* activated complex of the insertion SiCl(CH₃)₃(g) + GeH₂(g) → CH₃Si(CH₃)₂GeH₂Cl(g), singlet path: ωB97X-D3(BJ) modulus of the imaginary frequency ω‡ 208 cm^-1, Hirshfeld partial charge summed over the first reactant's atoms 0.02 e
* transition state for protolytic elimination of HI from MoI₄ + CH₃CH(CH₃)OH to form Mo(CH₃CH(CH₃)O)I3 in the gas phase, triplet path: ωB97X-D3(BJ) modulus of the imaginary frequency ω‡ 778 cm^-1, Hirshfeld partial charge summed over the first reactant's atoms -0.04 e, integrated spin density on the atoms of reactant 1 1.94